Simulation summary

1. amorphous SiO2 with 4.1 OH per nm², methoxytrimethylsilane adsorbed, 1.45 nm² cell: transition-state theory on rev-vdW-DF2//r2SCAN+rVV10 (remark: not checked against measurements; one patch of a glass that a learned potential made; the slab has a lower form) molecular desorption activation energy from the local Arrhenius slope at 250 °C 0.87 eV, log10 of the rate constant for non-dissociative desorption in s⁻¹ at 150 °C 7.8, log10 of the rate constant for non-dissociative desorption in s⁻¹ at 250 °C 9.8, log10 of the rate constant for non-dissociative desorption in s⁻¹ at 350 °C 11.1, log10 of the rate constant for non-dissociative desorption in s⁻¹ at 450 °C 12.1